Q: What does r2SCAN give for the Ge_P defect in Al6N5P in #157 (site fraction 1/6)?
A: The substitution energy E_sub is 3.92 eV.

Q: What does r²SCAN+rVV10 give for the Ru_Rh defect (site 1 of 2) in RhSi3As2 in #1 (site fraction 1/6)?
A: The substitution energy E_sub is 1.15 eV.

Task: estimate the MS-PBEl result for V substituting for Ti in L12 TiIr3 in Pm-3m (1 in 8) (remark: doubtful: it includes the strain energy of another functional's geometry).
Answer: substitution energy E_sub 0.75 eV

Task: estimate the HSE06 result for Sb substituting for Cd in CdZn3O4 in I-42m (1 in 4) (remark: doubtful: it includes the strain energy of another functional's geometry).
Answer: substitution energy E_sub 2.02 eV

Task: estimate the PBEsol result for the Nb_Ta defect in Ta4Ba3O12 in #229 (site fraction 1/8).
Answer: substitution energy E_sub 0.34 eV

Task: estimate the PET-MAD-S 1.6+D3(BJ) (machine-learned potential) result for Br substituting for S (site 6 of 7) in W4S7Te in Pm (1 in 28).
Answer: substitution energy E_sub 1.16 eV

Q: What does r²SCAN+D3(BJ)-ATM give for the W_Mo defect in Mo2Nb2O11 in #166 (site fraction 1/4)?
A: The substitution energy E_sub is -0.65 eV.

Q: What does LDA give for the Ag_Tl defect in TlLi2 in #63 (site fraction 1/12) (remark: doubtful: it includes the strain energy of another functional's geometry)?
A: The substitution energy E_sub is 0.45 eV.

Task: estimate the BEEF-vdW result for the La_Sr defect in Al4NiPt3Sr2 in #21 (site fraction 1/6) (remark: doubtful: it includes the strain energy of another functional's geometry).
Answer: substitution energy E_sub -0.62 eV

Task: estimate the r2SCAN result for Cu substituting for B in w-BN in P63mc (1 in 24).
Answer: substitution energy E_sub 8.21 eV

Q: What does HSE06 give for the Na_Ba defect (5-fold site) in Ba2OFAt in #12 (site fraction 1/12) (remark: doubtful: it includes the strain energy of another functional's geometry)?
A: The substitution energy E_sub is 4.33 eV.

Q: What does r²SCAN+D3(BJ)-ATM give for the S_P defect in Pt2BaP in #141 (site fraction 1/8)?
A: The substitution energy E_sub is -0.28 eV.

Q: What does r2SCAN give for the N_O defect (site 1 of 3) in CrYO4F in #12 (site fraction 1/16)?
A: The substitution energy E_sub is 4.63 eV.

Task: estimate the r²SCAN+rVV10 result for V substituting for Sn in Ca2SnO4 in Imma (1 in 4).
Answer: substitution energy E_sub -2.02 eV

Q: What does LDA give for the Sb_S defect (next to 2 Sn and 1 Zr) in Sn2TiZrS8 in #10 (site fraction 1/16)?
A: The substitution energy E_sub is 1.34 eV.

Task: estimate the HSE06 result for the B_N defect in Nb2CN in #36 (site fraction 1/8).
Answer: substitution energy E_sub 3.66 eV

Task: estimate the MACE-MPA-0 (machine-learned potential) result for Zn substituting for Rh in Rh2Pt9Au in P4/mmm (1 in 4).
Answer: substitution energy E_sub -1.41 eV

Q: What does r2SCAN give for the Cd_In defect in PbIn2HgCl4 in #12 (site fraction 1/6)?
A: The substitution energy E_sub is 0.57 eV.

Task: estimate the PET-MAD-S 1.6 (machine-learned potential) result for the S_As defect (site 2 of 2) in Nb3TaAs2P2 in #5 (site fraction 1/8).
Answer: substitution energy E_sub -0.66 eV

Task: estimate the MACE-MPA-0 (machine-learned potential) result for Ba substituting for Rb in Cs3RbHg2Sn2 in Pm (1 in 4) (remark: doubtful: it relaxed to a cell whose proportions differ from the given one's by over 8%).
Answer: substitution energy E_sub -0.35 eV

Q: What does LDA give for the Ba_Sr defect in Ga4Ir2RuSr in #166 (site fraction 1/4) (remark: doubtful: it includes the strain energy of another functional's geometry)?
A: The substitution energy E_sub is 0.42 eV.

Task: estimate the HSE06 result for the F_O defect (next to 3 Al and 1 Mg) in Al3GaMg2O8 in #160 (site fraction 1/32).
Answer: substitution energy E_sub 2.11 eV

Task: estimate the WC result for the Ge_Al defect (site 1 of 7) in Al4Mo in #8 (site fraction 1/24) (remark: doubtful: it includes the strain energy of another functional's geometry).
Answer: substitution energy E_sub 0.16 eV

Task: estimate the PET-OMat-S (machine-learned potential) result for Sn substituting for Ga in CsGaSe2 in C2/c (1 in 8).
Answer: substitution energy E_sub 1.31 eV